DFT results

- w-aluminium nitride, Cr-on-Al substitution (Cr_Al), charge +1, spin 1, about C3v symmetry, nucleus: Al with 4 N at 1.87 to 1.94 Å, 3.07 Å from the atom with the most spin, mean of 3 alike: PBEsol on HSE06 geometries (remark: the isotropic part lacks core polarization) isotropic ²⁷Al hyperfine coupling a 10.0 MHz, axial ²⁷Al hyperfine coupling b (A∥ = a + 2b) 1.11 MHz
- corundum (aluminum(III) oxide), N-Mg pair (N_O–Mg_Al), charge -1, spin 1/2, about C1 symmetry, nucleus: Al with 1 N at 1.86 Å and 5 O at 1.86 to 2.01 Å, 1.86 Å from the atom with the most spin: DFT-HSE06 (remark: the isotropic part lacks core polarization) isotropic ²⁷Al hyperfine coupling a -33.2 MHz, axial ²⁷Al hyperfine coupling b (A∥ = a + 2b) 0.65 MHz